First-principles data

ordered ZrSe0.5Te1.5 (#6) / r2SCAN+D3(BJ) / average volume per atom 29.7 Å^3/atom
TaW3 (Immm) / DFT (r2SCAN) / average volume per atom 16.3 Å^3/atom
Sc3As2Te (#12) / DFT-LDA / average volume per atom 20.8 Å^3/atom
MgLaSn (#129) / DFT (r2SCAN) / average volume per atom 28.5 Å^3/atom
IrRh2In4 (#166) / DFT (r2SCAN) / average volume per atom 18.4 Å^3/atom
ordered MnAl2.5Ga0.5 (#65) / HISS (remark: doubtful) / average volume per atom 16.1 Å^3/atom
VMo4 (#12) / PET-OMat-S (machine-learned potential) / average volume per atom 15.3 Å^3/atom
LiMgLa2Au4Zn4 (C2/m) / DFT (PBEsol) / average volume per atom 19.5 Å^3/atom
In2AlAs3 (#44) / PET-OMat-S (machine-learned potential) / average volume per atom 27.4 Å^3/atom
Sc3Te2Se2 (C2/m) / DFT (PBEsol) / average volume per atom 24.2 Å^3/atom
Fe8Sn (#139) / DFT (r2SCAN) (remark: doubtful: it relaxed to a cell whose proportions differ from the given one's by over 8%) / average volume per atom 12.9 Å^3/atom
ordered NiZr0.875Ti0.125 (#139) / EAM (force field) / average volume per atom 15.4 Å^3/atom